DFT results

Compound, Space group, System, Functional, Calculated widest gap near the Fermi level [eV], Calculated gap between filled and empty levels [eV]
Cd16PS11Te4, I-4m2, -, DFT-LDA, 0.374, 0.000
Ga8SSe3Te4, "P1, No. 1", "Cd on the Ga site (site 3 of 8), substituted fraction x = 1/16", HSE06+D3(BJ), 0.807, 0.000
Al3In3P5Sb, "Cm, No. 8", -, hybrid DFT (HSE06), 1.518, 1.518
As2CaIn2O7, "R32, No. 155", -, hybrid DFT (HSE06), 4.202, 4.202